Simulation summary

Hf2TiO6 (P2_1/c, no. 14), (101) surface | r2SCAN meta-GGA | specific surface energy: 1.35 J/m2
MgAu2TiO4 (C2/m) | HSE06 hybrid DFT | calculated E_g (direct): 1.36 eV | calculated band gap with SOC: 1.17 eV | mass per unit volume: 8.86 g/cc | E_hull (compound itself excluded from the hull): 63 meV/atom
Y5Zr3N8 (R-3m, no. 166) | r2SCAN meta-GGA | magnetization M: 0.00 μB/atom
RbTi5O8 (Cm, no. 8) | r2SCAN, for its lowest face | surface formation energy per unit area: 0.29 J/m2 | Φ: 1.87 eV
KAgSc2V4O14 (P2_1, no. 4), (100) surface, slab: large | the study of adsorption in HSE06 (starting from r2SCAN's structures) | H2O adsorption energy (HSE06): -0.77 eV
VO2 (Cmcm) | r2SCAN+U | maximum on-site magnetic moment: 1.47 μB | μ_0M: 0.00 T | FM stabilisation energy against the most favourable competing order: -9 meV per magnetic atom
ScPd (Pm-3m), (110) surface, sites: 2 | the study of adsorption in the RPA (on RPBE's orbitals and structures) | E(top) − E(best other site) for H in the RPA: 0.70 eV | ΔE_RPA(top − best non-top site) for CO: 0.43 eV
Li6MgSiAs4 (I-42m) | r2SCAN meta-GGA | mean atomic volume: 18.0 Å^3/atom
HfGe (Pnma), (210) surface, slab: large | BEEF-vdW, on RPBE's structures | O adsorption energy (BEEF-vdW): -1.18 eV
CoS (F-43m) | r2SCAN+rVV10 | maximum on-site magnetic moment: 2.11 μB | μ_0M: 0.00 T | FM stabilisation energy against the most favourable competing order: -204 meV per magnetic atom
Ca2Sc2O5 (P-3m1, no. 164) | r2SCAN+rVV10 | mass per unit volume: 3.76 g/cc | E_hull (compound itself excluded from the hull): 120 meV/atom | atomisation energy per atom: 6.54 eV/atom
MnN (P63/mmc), (10-10) surface | r2SCAN meta-GGA | molecular H2O adsorption energy (DFT, r2SCAN): -0.64 eV